Simulation summary

A neutral Mo-on-Te antisite in W3MoSe6Te2 (Imm2) (24-atom cell) was studied in r²SCAN+rVV10, where its computed highest occupied to lowest unoccupied eigenvalue gap equals 0.000 eV.
A neutral Sn-on-Ga antisite defect (Sn_Ga) in trigonal Ca₃PtGa₃Sn₂ (No. 157) (periodic cell with 27 atoms) was studied in r²SCAN+SOC, where its electronic DOS in a window of about ±0.4 eV centered on the Fermi energy equals 0.261 states/eV per atom.
As substituting for Ge in GeSi7 (P2/c) (1 in 4) was studied in r²SCAN, where its energy of substitution equals 0.47 eV.
a (101)-oriented tetragonal NiAu₄Ag surface (No. 123) (11.1 Å slab) was studied in MACE-MPA-0 (machine-learned potential), where its specific surface energy equals 0.98 J/m2.
A sheet of monoclinic Hf₂Zr₃Se₇Te₃ (No. 8) (layer number N = 1) was studied in rVV10, where its electronic DOS in a window of about ±0.2 eV centered on the Fermi energy equals 0.213 states/eV per atom.
a (112̄0)-oriented rhombohedral PdNi₃ surface (No. 166) (3.9 Å slab) was studied in r²SCAN, where its work function φ equals 4.45 eV.
Within GGA-PBEsol, a (001)-oriented tetragonal HfZr₂CN₂ surface (No. 139) (13.8 Å slab) is found to have an electronic DOS in a window of about ±0.2 eV centered on the Fermi energy of 0.258 states/eV per atom.
tetragonal Li₄IrO₄ (No. 87) was studied in TASK (remark: not the ground state), where its computed energy band gap equals 1.04 eV.